Simulation summary

- trigonal GeAlSbSe (space group P3m1): r2SCAN+D3(BJ) (remark: doubtful) hole effective mass (harmonic mean over directions) 0.281 m_0
- monoclinic Sn2ZrHfS8 (space group C2/m): DFT-r2SCAN hole effective mass (harmonic mean over directions) 0.735 m_0
- Ga2AlB2P5 (space group R3m): DFT (LDA) hole effective mass (harmonic mean over directions) 0.284 m_0
- tetragonal MgLuNO (space group P4/mmm): DFT (LDA) hole effective mass (harmonic mean over directions) 0.233 m_0
- tetragonal GaAlNi4Hf4Sb2 (space group I-4): HISS hole effective mass (harmonic mean over directions) 0.481 m_0, G_VRH 93.84 GPa, E_Hill 232.3 GPa, largest normal-mode wavenumber at the simulation cell's Brillouin-zone center 336.7 cm^-1, Poisson's ratio (Voigt–Reuss–Hill average) 0.238, v_L (polycrystal) 5.185 km s⁻¹
- tetragonal SnCd2GeP4 (space group I-4): r2SCAN+rVV10 hole effective mass (harmonic mean over directions) 0.190 m_0
- Pb2ZnO3 (space group Immm): r2SCAN+rVV10 hole effective mass (harmonic mean over directions) 0.305 m_0
- CsRb2Au3P2 (space group R-3m): PBEsol+D3 hole effective mass (harmonic mean over directions) 0.636 m_0